First-principles data

Task: estimate the PET-OMat-S (machine-learned potential) result for rutile MgF2 (P42/mnm).
Answer: minimum optical phonon frequency ω_min at the Γ point (imaginary modes negative) -37.39 cm^-1

Task: estimate the HSE result for ordered Hf₀.₅Ti₀.₅O₂ (Pc, #7) (-0.75% uniaxial strain along [001]).
Answer: calculated lowest direct band-gap energy E_dir 5.112 eV

Q: What does DFT-LDA give for As2 Nb3 V3 (R32, #155) (+1.6% uniaxial strain along [11-20]) (remark: doubtful)?
A: The DOS within ~0.2 eV of EF is 0.538 states/eV per atom.

Q: What does GGA-PBE give for Br1 F1 Rb2 (P4/mbm, #127) (at 2 GPa)?
A: The ΔV/V is -11.08 %.

Q: What does PET-MAD-S 1.6 (machine-learned potential) give for WO3 (P4/nmm)?
A: The minimum optical phonon frequency ω_min at the Γ point (imaginary modes negative) is -118.1 cm^-1.

Q: What does revPBE give for Na1 Zn2 (P6/mmm, #191)?
A: The minimum optical phonon frequency ω_min at the Γ point (imaginary modes negative) is 14.06 cm^-1.

Q: What does GGA-PBE give for Al8 Eu1 Sr1 (Cmmm, #65)?
A: The cell volume per atom is 21.8 Å^3/atom.

Q: What does GGA-PBE give for Cu1 Pd1 Sn2 (P3̄m1, #164)?
A: The cell volume per atom is 20.3 Å^3/atom.

Q: What does MS2 give for Ga1 In2 N3 (P3m1, #156) (remark: doubtful: it includes the strain energy of another functional's geometry)?
A: The E_f is -0.08 eV/atom.

Task: estimate the GGA-PBE result for Hf1 Mg1 O3 (P4mm, #99) (on the lattice of MgTiO3) (remark: doubtful).
Answer: orientationally averaged effective hole mass (harmonic average) 1.456 mₑ

Q: What does DFT-LDA give for ordered In₀.₅Sc₀.₅N (I4̄2d, #122)?
A: The cell volume per atom is 14.5 Å^3/atom.

Task: estimate the DFT-LDA result for SnGeC14 (P-4m2) (+1% biaxial strain in the (001) plane).
Answer: cell volume per atom 7.4 Å^3/atom